First-principles data

At the r²SCAN shifted to the HSE06 gap level, CdMgRb₂F₆ [Fm3̄m] shows a zero-frequency electronic refractive index of 1.48, a high-frequency dielectric constant of 2.18, a refractive index at 589 nm of 1.49, a V_d of 97, a direct optical absorption onset E_onset at 1 μm⁻¹ of 7.81 eV and a computed absorption onset energy minus bandgap of 0.43 eV.

At the r²SCAN shifted to the HSE06 gap + spin-orbit coupling level, LaPoF [P6₃/mmc] shows a zero-frequency electronic refractive index of 2.93, a high-frequency dielectric constant of 8.59, a refractive index at 589 nm of 3.30, a double refraction at long wavelengths of 0.210, a birefringence at 589 nm of 0.283 and a direct optical absorption onset E_onset at 1 μm⁻¹ of 0.80 eV.

According to r²SCAN shifted to the HSE06 gap, AuNa₃O₂ [Ibam] has a zero-frequency electronic refractive index of 2.04, a high-frequency dielectric constant of 4.14, a refractive index at 589 nm of 2.14, a double refraction at long wavelengths of 0.160, a birefringence at 589 nm of 0.228 and a direct optical absorption onset E_onset at 1 μm⁻¹ of 3.03 eV.

According to r²SCAN shifted to the HSE06 gap, Ga₂ZnSe₂S₂ [C2] has a zero-frequency electronic refractive index of 2.46, a high-frequency dielectric constant of 6.03, a refractive index at 589 nm of 2.60, a double refraction at long wavelengths of 0.012, a birefringence at 589 nm of 0.014 and a V_d of 13.

According to r²SCAN shifted to the HSE06 gap, tetragonal spinel Cu₂GeO₄ has a zero-frequency electronic refractive index of 2.03, a high-frequency dielectric constant of 4.13, a refractive index at 589 nm of 2.10, a double refraction at long wavelengths of 0.267, a birefringence at 589 nm of 0.316 and a V_d of 20.

According to r²SCAN+rVV10 shifted to the HSE06 gap, KLiSn2Cl6 [P1] has a zero-frequency electronic refractive index of 1.85, a high-frequency dielectric constant of 3.44, a refractive index at 589 nm of 1.91, a double refraction at long wavelengths of 0.029, a birefringence at 589 nm of 0.036 and a V_d of 21.

At the r²SCAN shifted to the HSE06 gap + spin-orbit coupling level, CsLiUF8 [I-4] shows a zero-frequency electronic refractive index of 1.58, a high-frequency dielectric constant of 2.51, a refractive index at 589 nm of 1.62, a double refraction at long wavelengths of 0.037, a birefringence at 589 nm of 0.040 and a V_d of 23.

According to r²SCAN+U shifted to the HSE06 gap, MgCoPdO4 [Imma] has a zero-frequency electronic refractive index of 2.41, a high-frequency dielectric constant of 5.82, a refractive index at 589 nm of 2.86, a double refraction at long wavelengths of 0.202, a birefringence at 589 nm of 0.416 and a direct optical absorption onset E_onset at 1 μm⁻¹ of 1.93 eV.

According to r²SCAN+rVV10 shifted to the HSE06 gap, C₈H₂O₃Br₂ [P1̄] has a zero-frequency electronic refractive index of 1.90, a high-frequency dielectric constant of 3.62, a refractive index at 589 nm of 1.99, a double refraction at long wavelengths of 0.560, a birefringence at 589 nm of 0.665 and a V_d of 13.

According to r²SCAN shifted to the HSE06 gap, K₂CmF₇ [C2/c] has a zero-frequency electronic refractive index of 2.43, a high-frequency dielectric constant of 5.88, a refractive index at 589 nm of 1.28, a double refraction at long wavelengths of 0.200, a birefringence at 589 nm of 0.528 and a direct optical absorption onset E_onset at 1 μm⁻¹ of 1.01 eV.

According to r²SCAN shifted to the HSE06 gap, Na₃O₂H [Ima2] has a zero-frequency electronic refractive index of 1.58, a high-frequency dielectric constant of 2.49, a refractive index at 589 nm of 1.65, a double refraction at long wavelengths of 0.036, a birefringence at 589 nm of 0.040 and a V_d of 7.9.

According to r²SCAN+rVV10 shifted to the HSE06 gap, Ca₂BrCl₃ [C2/m] has a zero-frequency electronic refractive index of 1.70, a high-frequency dielectric constant of 2.90, a refractive index at 589 nm of 1.73, a double refraction at long wavelengths of 0.033, a birefringence at 589 nm of 0.035 and a V_d of 43.